First-principles data

Compound  Space group  Method  Remark  Net magnetic moment [μB per atom]
Ba2 Li1 N4 Re1  P21/m  DFT-r2SCAN  -  0.00
Bi2 Ge1 Te4  R-3m  r2SCANh  -  0.00
As2 Ge2 Te5  P-3m1  vdW-DF-cx  -  0.00
Mo4 Ta3 Ti2  I4/mmm  DFT-r2SCAN  -  0.00
NaCa23Sn4O32  Cmmm  r2SCANh  the magnetic order is undecided  0.02
B36 Sc8 Ti9 W1  R-3m  DFT-r2SCAN  -  0.00
Lu2 O7 Pb2  Fd-3m  DFT-HSE06  -  0.00
Al1 Cd5 Sc6  Cmmm  DFT-r2SCAN  -  0.00